Crystal & Symmetry & Case & Functional & Remark & Result \\
\hline
8H-ZnS & P63mc & +1.5% uniaxial strain along [0001] & Stillinger-Weber (force field) & - & strain energy 0.899 meV/atom; applied uniaxial stress (σ > 0 for tension) 0.950 GPa \\
Rb2Ca2AsSb & P4mm, no. 99 & +1.5% biaxial strain in the (001) plane, other dimensions held & PBEsol & - & strain energy 2.210 meV/atom; average in-plane normal stress (+ tensile, − compressive) 0.666 GPa \\
gallium & Cmce, no. 64 & -2.4% biaxial strain in the (001) plane & SevenNet-0 (machine-learned potential) & doubtful: it relaxed to a cell whose proportions differ from the given one's by over 8% & strain energy 2.782 meV/atom; average in-plane normal stress (+ tensile, − compressive) -0.917 GPa \\
hcp titanium & - & +1.5% biaxial strain in the (0001) plane & MEAM (force field) & - & strain energy 4.463 meV/atom; average in-plane normal stress (+ tensile, − compressive) 2.624 GPa \\
ScInGa2O6 & R3 & -2% uniaxial strain along [1-100] & PBEsol & - & strain energy 3.191 meV/atom; applied uniaxial stress (σ > 0 for tension) -4.565 GPa \\
TiWS3Se & P3m1, no. 156 & +0.75% biaxial strain in the (0001) plane & PBE+D3(BJ) & - & strain energy 1.378 meV/atom; average in-plane normal stress (+ tensile, − compressive) 1.708 GPa \\
Sr2TiSnO6 & P4/mmm, no. 123 & -0.5% uniaxial strain along [100] & rigid-ion Morse (force field) & - & strain energy 0.247 meV/atom; applied uniaxial stress (σ > 0 for tension) -1.250 GPa \\
Li2TaNbO6 & Pmm2, no. 25 & +1.2% shear strain between [010] and [001] & PBE & - & strain energy 0.230 meV/atom; shear stress 0.467 GPa \\
Ag3Cu3Sn2 & Pmm2 & -1.5% biaxial strain in the (100) plane & r²SCAN & doubtful & strain energy 2.834 meV/atom \\
cubic MgPb2TeO6 & - & +0.75% biaxial strain in the (001) plane & PET-OMAD-S (machine-learned potential) & - & strain energy 1.060 meV/atom; average in-plane normal stress (+ tensile, − compressive) 1.701 GPa \\
cubic cesium cadmium chloride & - & +3% biaxial strain in the (001) plane & PBE & - & strain energy 8.583 meV/atom; average in-plane normal stress (+ tensile, − compressive) 1.421 GPa \\
Si4CGe3 & Pm, no. 6 & +1.2% uniaxial strain along [001] & GFN1-xTB (tight binding) & - & strain energy 1.382 meV/atom; applied uniaxial stress (σ > 0 for tension) 1.830 GPa \\
CdS & P63mc & -1.5% uniaxial strain along [0001] & PBEsol & - & strain energy 1.282 meV/atom; applied uniaxial stress (σ > 0 for tension) -1.016 GPa \\
strontium nitride chloride & R-3m, no. 166 & -3% biaxial strain in the (0001) plane & PET-MAD-S 1.6 (machine-learned potential) & - & strain energy 15.98 meV/atom; average in-plane normal stress (+ tensile, − compressive) -3.829 GPa \\
ZrNbCN & P4mm, no. 99 & +3% uniaxial strain along [001], other dimensions held & PBE & doubtful & strain energy 16.77 meV/atom \\
Sb4TeSe & P-3m1 & +1.5% uniaxial strain along [0001] & PBEsol & - & strain energy 0.550 meV/atom; applied uniaxial stress (σ > 0 for tension) 0.547 GPa \\
Cd4PTe2Br & Pmm2 & +2.4% uniaxial strain along [100], other dimensions held & PET-OMat-S+D3(BJ) (machine-learned potential) & - & strain energy 3.473 meV/atom; applied uniaxial stress (σ > 0 for tension) 1.422 GPa \\
WMo2S4TeSe & - & sheet, +1.5% biaxial strain in its plane & Stillinger-Weber (force field) & - & strain energy 5.139 meV/atom; average in-plane stress (tensile positive) 1.752 N/m \\
α-germanium selenide & - & -2.4% biaxial strain in the (100) plane, other dimensions held & LDA & - & strain energy 10.68 meV/atom; average in-plane normal stress (+ tensile, − compressive) -3.277 GPa \\
cubic calcium fluoride & - & +6.75% shear strain between [001] and [110] & SevenNet-l3i5 (machine-learned potential) & - & strain energy 5.620 meV/atom; shear stress 1.906 GPa \\
In5P4Sb & I-4m2 & +1% uniaxial strain along [100] & GFN1-xTB (tight binding) & - & strain energy 0.498 meV/atom; applied uniaxial stress (σ > 0 for tension) 0.591 GPa \\
RuMn3O8 & Pm & +1.6% uniaxial strain along [100] & MACE-MPA-0 (machine-learned potential) & not the ground state & strain energy 0.535 meV/atom; applied uniaxial stress (σ > 0 for tension) 0.981 GPa \\
cesium silver antimony bromide double perovskite & - & -3% biaxial strain in the (001) plane, other dimensions held & r²SCAN & - & strain energy 14.31 meV/atom; average in-plane normal stress (+ tensile, − compressive) -2.317 GPa \\
wurtzite gallium phosphide & P6_3mc, no. 186 & +5.4% shear strain between [0001] and [11-20] & revPBE & - & strain energy 7.957 meV/atom; shear stress 2.212 GPa \\
GaAlN2 & R3m, no. 160 & +3% biaxial strain in the (11-20) plane, other dimensions held & PET-MAD-S 1.6 (machine-learned potential) & - & strain energy 28.69 meV/atom; average in-plane normal stress (+ tensile, − compressive) 13.27 GPa \\
chalcopyrite InGaP2 & - & +3% biaxial strain in the (001) plane & PBEsol & - & strain energy 13.03 meV/atom; average in-plane normal stress (+ tensile, − compressive) 3.028 GPa \\
copper gallium sulfide & P3m1, no. 156 & +2% biaxial strain in the (0001) plane, other dimensions held & PET-OMat-S (machine-learned potential) & - & strain energy 7.792 meV/atom; average in-plane normal stress (+ tensile, − compressive) 3.051 GPa \\
Fe2CoNi & P4/mmm, no. 123 & +1% biaxial strain in the (001) plane & PET-OMat-S (machine-learned potential) & - & strain energy 1.554 meV/atom; average in-plane normal stress (+ tensile, − compressive) 2.233 GPa \\
TiCr3O6 & R3 & +1.5% shear strain between [1-100] and [0001] & PET-OMat-S (machine-learned potential) & - & strain energy 0.695 meV/atom; shear stress 1.444 GPa \\
TaNbCo6 & P4/mmm, no. 123 & +0.75% shear strain between [110] and [001] & MACE-MPA-0 (machine-learned potential) & - & strain energy 0.314 meV/atom; shear stress 1.105 GPa \\
CdSnS2 & R3m & -0.75% uniaxial strain along [1-100] & LDA & - & strain energy 0.162 meV/atom; applied uniaxial stress (σ > 0 for tension) -0.270 GPa \\
BaFe2PAs & I4mm, no. 107 & +3.6% uniaxial strain along [110], other dimensions held & PET-OMat-S (machine-learned potential) & - & strain energy 11.52 meV/atom; applied uniaxial stress (σ > 0 for tension) 5.028 GPa \\